{"compound": "anatase TiO2:Cl (I41/amd) with Cl_O on 3.12% of O sites, 1.8×10²¹ cm⁻³", "system": "periodic array of neutral dopants, at the undoped r2SCAN lattice, site symmetry m", "method": "r2SCAN", "remark": "not checked against measurements", "mean radius R1 of the first coordination shell of Cl [Å]": 2.356, "shortest Cl nearest-neighbor distance [Å]": 2.274, "longest Cl nearest-neighbor bond length [Å]": 2.520, "off-centre displacement of chlorine [Å]": 0.86, "mean bond distance between the atom to be replaced and its first neighbours in the perfect host crystal [Å]": 1.951, "mean linear strain ε_lin if the fixed-cell constraint were released [%]": 0.469}